Simulation summary

With DFT-r2SCAN, we obtain for VTa3Sr4O12 (space group I41/a) (remark: the magnetic order is undecided) a largest atom-resolved magnetic moment of 1.90 μB and a μ_0M_s of 0.00 T.
Calculations on Fe3GaAsTe3 (space group P-3m1) with DFT-r2SCAN (remark: the magnetic order is undecided) yield a largest atom-resolved magnetic moment of 2.91 μB, a μ_0M_s of 0.45 T, a magnitude of the spin polarisation P at the Fermi energy of 21 % and an energetic preference for ferromagnetism over the lowest-lying alternative ordering of 0.0 meV per magnetic atom.
With DFT-r2SCAN, we obtain for Fe9Ta7Sb8 (space group F-43m) a largest atom-resolved magnetic moment of 3.11 μB, a μ_0M_s of 0.08 T and an energetic preference for ferromagnetism over the lowest-lying alternative ordering of 42 meV per magnetic atom.
With r²SCAN+U, we obtain for CuNa2O2 (space group Immm) a largest atom-resolved magnetic moment of 0.63 μB, a μ_0M_s of 0.00 T and an energetic preference for ferromagnetism over the lowest-lying alternative ordering of -7 meV per magnetic atom.
With r²SCAN+U, we obtain for V3SiB6O12NI (space group I-4c2) (remark: the magnetic order is undecided) a largest atom-resolved magnetic moment of 2.27 μB, a μ_0M_s of 0.00 T and an energetic preference for ferromagnetism over the lowest-lying alternative ordering of 0.0 meV per magnetic atom.
With r²SCAN+U, we obtain for VNiAgO4 (space group Pnma) a largest atom-resolved magnetic moment of 1.69 μB, a μ_0M_s of 0.00 T and an energetic preference for ferromagnetism over the lowest-lying alternative ordering of -3 meV per magnetic atom.
With r²SCAN+U, we obtain for ScMnAsO6 (space group P312) a largest atom-resolved magnetic moment of 2.57 μB, a μ_0M_s of 0.00 T and an energetic preference for ferromagnetism over the lowest-lying alternative ordering of -4 meV per magnetic atom.
Calculations on V3Si2O8 (space group Pc) with r²SCAN+U yield a largest atom-resolved magnetic moment of 1.94 μB, a μ_0M_s of 0.00 T and an energetic preference for ferromagnetism over the lowest-lying alternative ordering of -93 meV per magnetic atom.
With DFT-r2SCAN, we obtain for AlNiCo2Fe2 (space group P-3m1) a largest atom-resolved magnetic moment of 3.09 μB, a μ_0M_s of 1.67 T, a magnitude of the spin polarisation P at the Fermi energy of 65 % and an energetic preference for ferromagnetism over the lowest-lying alternative ordering of 106 meV per magnetic atom.
Calculations on WFe4O9 (space group P-1) with r²SCAN+U yield a largest atom-resolved magnetic moment of 3.95 μB, a μ_0M_s of 0.00 T and an energetic preference for ferromagnetism over the lowest-lying alternative ordering of -175 meV per magnetic atom.
With r²SCAN+U, we obtain for V2Nb2O5 (space group C2/m) a largest atom-resolved magnetic moment of 2.24 μB, a μ_0M_s of 0.00 T and an energetic preference for ferromagnetism over the lowest-lying alternative ordering of -188.6 meV per magnetic atom.
With DFT-r2SCAN, we obtain for AlPtO4 (space group I41md) a largest atom-resolved magnetic moment of 0.28 μB, a μ_0M_s of 0.20 T, a magnitude of the spin polarisation P at the Fermi energy of 67 % and an energetic preference for ferromagnetism over the lowest-lying alternative ordering of 19.2 meV per magnetic atom.
With r²SCAN+rVV10, we obtain for PdCs6H2 (space group P-3m1) (remark: the magnetic order is undecided) a largest atom-resolved magnetic moment of 0.02 μB, a μ_0M_s of 0.01 T and a magnitude of the spin polarisation P at the Fermi energy of 5 %.
Calculations on CrGa5Mn4Li5Te15 (space group Cm) with DFT-r2SCAN (remark: the magnetic order is undecided) yield a largest atom-resolved magnetic moment of 4.34 μB, a μ_0M_s of 0.05 T and an energetic preference for ferromagnetism over the lowest-lying alternative ordering of -39 meV per magnetic atom.
Calculations on inverse spinel Mn2NiO4 (space group P4122) with r²SCAN+U yield a largest atom-resolved magnetic moment of 3.94 μB, a μ_0M_s of 0.94 T and an energetic preference for ferromagnetism over the lowest-lying alternative ordering of -40 meV per magnetic atom. Measurements on Mn2NiO4 (spinel, Fd-3m) find a saturation moment per atom of 0.25 μB.
Calculations on Ta7Ti (space group R-3m) with DFT-r2SCAN (remark: the magnetic order is undecided) yield a largest atom-resolved magnetic moment of 0.44 μB, a μ_0M_s of 0.06 T, a magnitude of the spin polarisation P at the Fermi energy of 1 % and an energetic preference for ferromagnetism over the lowest-lying alternative ordering of 0.0 meV per magnetic atom.
Calculations on BaTa3S7 (space group P-6) with DFT-PBEsol (remark: the magnetic order is undecided) yield a largest atom-resolved magnetic moment of 0.36 μB, a μ_0M_s of 0.00 T, a magnitude of the spin polarisation P at the Fermi energy of 0.00 % and an energetic preference for ferromagnetism over the lowest-lying alternative ordering of -2 meV per magnetic atom.
With DFT-r2SCAN, we obtain for Al3Ni2Mn4 (space group I4/mmm) a largest atom-resolved magnetic moment of 3.75 μB, a μ_0M_s of 0.00 T and a magnitude of the spin polarisation P at the Fermi energy of 0.00 %.
Calculations on SnAuPa (space group P63/mmc) with DFT-PBEsol (remark: the magnetic order is undecided) yield a largest atom-resolved magnetic moment of 0.45 μB, a μ_0M_s of 0.00 T, a magnitude of the spin polarisation P at the Fermi energy of 0.00 % and an energetic preference for ferromagnetism over the lowest-lying alternative ordering of -4 meV per magnetic atom.
Calculations on VTiO3 (space group R32) with r²SCAN+U yield a largest atom-resolved magnetic moment of 1.92 μB, a μ_0M_s of 0.00 T and an energetic preference for ferromagnetism over the lowest-lying alternative ordering of -64 meV per magnetic atom.
Calculations on Ta3TiCu2O11 (space group Cc) with r²SCAN+U (remark: the magnetic order is undecided) yield a largest atom-resolved magnetic moment of 0.62 μB, a μ_0M_s of 0.06 T and an energetic preference for ferromagnetism over the lowest-lying alternative ordering of -1 meV per magnetic atom.
Calculations on Fe2DyB6 (space group Immm) with DFT-r2SCAN (remark: 4f moments left out) yield a largest atom-resolved magnetic moment of 1.51 μB, a μ_0M_s of 0.00 T, a magnitude of the spin polarisation P at the Fermi energy of 0.00 % and an energetic preference for ferromagnetism over the lowest-lying alternative ordering of -35 meV per magnetic atom.
With DFT-r2SCAN, we obtain for CdYLa6 (space group P4mm) a largest atom-resolved magnetic moment of 0.41 μB, a μ_0M_s of 0.00 T, a magnitude of the spin polarisation P at the Fermi energy of 0.00 % and an energetic preference for ferromagnetism over the lowest-lying alternative ordering of -74 meV per magnetic atom.
With DFT-r2SCAN, we obtain for Tc2CaGe2 (space group C2/m) a largest atom-resolved magnetic moment of 0.45 μB, a μ_0M_s of 0.00 T and a magnitude of the spin polarisation P at the Fermi energy of 0.00 %.
With r²SCAN+rVV10, we obtain for VBeF4 (space group Cmcm) a largest atom-resolved magnetic moment of 2.24 μB, a μ_0M_s of 0.00 T and an energetic preference for ferromagnetism over the lowest-lying alternative ordering of -17 meV per magnetic atom.
With DFT-r2SCAN, we obtain for V2CCl2 (space group P-3m1) a largest atom-resolved magnetic moment of 0.67 μB, a μ_0M_s of 0.00 T, a magnitude of the spin polarisation P at the Fermi energy of 0.00 % and an energetic preference for ferromagnetism over the lowest-lying alternative ordering of -7 meV per magnetic atom.